Calculated properties

FeSi-type PtAl(1 0 0) surface, terminated by PtAl over PtAl
functional: DFT (r2SCAN)
tensile surface stress averaged over directions: 1.9 N/m

Mn2TiS6(0001) surface [P-3m1], terminated by S over Mn, S and S
functional: r2SCAN+rVV10
moment within spheres of topmost atoms (Mn): 3.03 μB

monoclinic CoAs2, Sn_As defect, Wyckoff position 4e at (0.35, 0.63, 0.13)
functional: r2SCAN with HSE06 band edges
transition level above valence band (0/-1): 0.01 eV
transition level below conduction band (0/-1): 0.27 eV

La3Au4Zn4 [Immm], (100) surface, ending in La3Au4Zn4 over La3Au4Zn4
functional: DFT (r2SCAN)
work function: 3.54 eV

In2GeSe [I-42d], Mg_In defect
functional: r2SCAN+rVV10 with HSE06 band edges
transition level above valence band (0/-1): 0.15 eV
transition level below conduction band (0/-1): 0.33 eV

BaGe2S5 [Fd-3m], (100) surface, ending in S over 2 S (out of Ge2S2), half a plane of Ba, 2 Ge (out of Ge2S2) and 4 S, from the bulk band edges
functional: hybrid DFT (HSE06)
electron affinity: 4.10 eV

Sr2CaBi2(10-11) surface [P-3m1], terminated by Sr over Bi
functional: r2SCAN+rVV10
surface energy: 0.55 J/m²

YBiO4 [P2/c], W_Bi defect
functional: DD-RSH-CAM
remark: further charges may be stable
transition level above valence band (+1/0): 3.03 eV
transition level below conduction band (+1/0): 0.01 eV

BaGeSiS4 [P21/m], (10-1) surface, ending in S over Ba
functional: r2SCAN+rVV10
surface energy: 0.28 J/m²

BeCdGe2P4(0 0 1) surface [I-4], terminated by half a layer of CdGe over 2 P, from the bulk band edges
functional: DFT (r2SCAN)
electron affinity: 3.32 eV

CdxGe1−xTe (x = 0.943) [F-43m], random solid solution
functional: r2SCAN+rVV10
mixing energy: 4.3 meV/atom
interaction parameter: 0.159 eV per shared site
density: 5.67 g/cm³
volume above Vegard's law: 0.0 %

hexagonal VSi2(10-11) surface, terminated by half a layer of Si over Si
functional: DFT (r2SCAN)
surface energy: 2.14 J/m²

MgZnSe2 [P-4m2], Vac_Mg defect
functional: r2SCAN+rVV10 with HSE06 band edges
remark: further charges may be stable
transition level above valence band (+3/+2): 0.02 eV
transition level below conduction band (+3/+2): 2.92 eV
transition level above valence band (-1/-2): 1.52 eV
transition level below conduction band (-1/-2): 1.42 eV

Tl3SbS4(1 -1 0) surface [P-1], terminated by Tl over Tl and S
functional: r2SCAN+rVV10
outer atoms move out from slab middle (Tl): -0.23 Å

monoclinic AlNbO4, H_i defect, in the growth limit that most favours this defect
functional: r2SCAN with HSE06 band edges
formation energy with Fermi level in mid gap: 0.14 eV

Ba2Sb2O7(1 1 0) surface [Imma], terminated by half a layer of O over O and 2 O, from the bulk band edges
functional: DFT (r2SCAN)
ionization energy: 6.07 eV

monoclinic Ga2O3, S_O defect
functional: PBE0
remark: S_O(+4) may not be converged; the host may rearrange around S_O(+4)
transition level above valence band (+4/+2): 1.57 eV

Ta2O3(TeO3)2 [P21/c], V on Ta's site, site 4e at 0.37 0.0 0.6
functional: r2SCAN with HSE06 band edges
remark: further charges may be stable
unpaired electrons (charge +3): 1
unpaired electrons (charge +1): 1
unpaired electrons (charge 0): 0.00
unpaired electrons (charge -1): 1
unpaired electrons (charge -2): 2
unpaired electrons (charge -4): 2

Rh2TiAl [I4/mmm], (101) surface, ending in Ti over Rh and, on the other side, ending in Rh over Al
functional: DFT (r2SCAN)
mean surface energy: 2.42 J/m²
mean tensile surface stress averaged over directions: 2.4 N/m

BaCuSeF [P4/nmm], Br_Se defect
functional: r2SCAN with HSE06 band edges
emission width at 300 K (hole capture at charge -1): 0.41 eV

Mg2GeSiN4 [Pmn21], Li_Mg defect
functional: r2SCAN with HSE06 band edges
remark: further charges may be stable
emission width at 300 K (electron capture at charge 0): 0.52 eV

InGaS3 [Cmc21], Ga_In defect, in the growth limit that most favours this defect
functional: r2SCAN+rVV10 with HSE06 band edges
formation energy with Fermi level at valence band top (charge +4): 0.38 eV
formation energy with Fermi level at valence band top (charge +2): 0.10 eV
formation energy with Fermi level at valence band top (charge +1): 0.15 eV
formation energy with Fermi level at valence band top (charge 0): 0.40 eV
formation energy with Fermi level at valence band top (charge -1): 3.31 eV
formation energy with Fermi level at valence band top (charge -2): 6.54 eV

6H-SiC, H_i defect, in the growth limit that most favours this defect
functional: r2SCAN with HSE06 band edges
formation energy with Fermi level in mid gap: 2.77 eV

orthorhombic SrHfO3(0 0 1) surface [Pnma], terminated by 2 O over O
functional: DFT (r2SCAN)
surface energy: 1.44 J/m²

YSc3Se6 [P21/m], Se_i defect, in the growth limit that most favours this defect
functional: r2SCAN with HSE06 band edges
remark: further charges may be stable
formation energy with Fermi level at valence band top (charge +2): 1.09 eV
formation energy with Fermi level at valence band top (charge +1): 1.48 eV
formation energy with Fermi level at valence band top (charge 0): 1.77 eV
formation energy with Fermi level at valence band top (charge -1): 2.86 eV
formation energy with Fermi level at valence band top (charge -2): 3.90 eV

ZnS(11-20) surface [P3m1], terminated by ZnS over ZnS
functional: DFT (r2SCAN)
calculated gap at face: 2.72 eV

wolframite-type ScTaO4, neutral Vac_Ta defect, at the Ta-rich extreme
functional: DFT (r2SCAN)
unrelaxed formation energy: 19.85 eV
change of net moment: 1 μB

BaErCuS3 [Cmcm], neutral Vac_Cu defect, at the Cu-rich extreme
functional: DFT (r2SCAN)
unrelaxed formation energy: 1.31 eV

Ca4ZrN4(1 3 3) surface [P-1], terminated by Ca4ZrN4 over Ca4ZrN4
functional: DFT (r2SCAN)
surface energy: 1.46 J/m²

SrCaCu2As2(0001) surface [P-3m1], terminated by half a layer of Ca over CuAs, from the bulk band edges
functional: DFT (r2SCAN)
remark: The ionisation energy lies outside the usual range, so it may be wrong
electron affinity: 1.27 eV

rock-salt YN [Fm-3m]
functional: DFT (r2SCAN)
formation energy: -1.96 eV per atom
expt.: formation enthalpy -71.5 kcal/mol (fcc, 298 K)

MgCuAs(1 0 1) surface [P4/nmm], terminated by Mg over Cu
functional: DFT (r2SCAN)
outer atoms move out from slab middle (Mg): -0.41 Å